At the r2SCAN+U, Reuss's bound at 300 K level, Zn5Be4Fe3Si6O24 (P1) shows a Reuss bulk modulus at 300 K by r2SCAN+U of 129.7 GPa.

At the r2SCAN+U, Reuss's bound at 300 K level, Ti3V2O9 (C2/c) shows a Reuss bulk modulus at 300 K by r2SCAN+U of 211.0 GPa.

At the r2SCAN+U, Reuss's bound at 300 K level, Li2VO3 (C2/m) shows a Reuss bulk modulus at 300 K by r2SCAN+U of 103.9 GPa.

According to r2SCAN+U, Reuss's bound at 300 K, Ac₂Cu₂O₅ (Pbam) has a Reuss bulk modulus at 300 K by r2SCAN+U of 128.7 GPa.

According to r2SCAN+U, Reuss's bound at 300 K, Mg₉Fe₃Al₈Si₁₂O₄₈ (C2) has a Reuss bulk modulus at 300 K by r2SCAN+U of 167.9 GPa.

At the r2SCAN+U, Reuss's bound at 300 K level, Er₂Mo₂O₇ (P1) shows a Reuss bulk modulus at 300 K by r2SCAN+U of 151.6 GPa.

According to r2SCAN+U, Reuss's bound at 300 K, Sm₇Mo₇O₃₀ (R3̄) has a Reuss bulk modulus at 300 K by r2SCAN+U of 137.6 GPa.

At the r2SCAN+U, Reuss's bound at 300 K level, Zn₂BeFeSi₂O₈ (R3) shows a Reuss bulk modulus at 300 K by r2SCAN+U of 132.2 GPa.